{"formula": "interstitial C at the coincidence interface of B20 CoSi(001) with Ti-terminated TiN(111)", "case": "one solute atom per 1.15 nm², matched at 6:15 surface cells, rotated by 0°, TiN strained by 1.5% and -2.4%", "xc": "RPBE", "remark": "not checked against measurements; an idealized interface, with no sites tried inside the TiN; the interface was relaxed in a higher electronic state", "segregation energy from an interstitial site in bulk CoSi (negative if bound) (most stable site) [eV]": -3.65}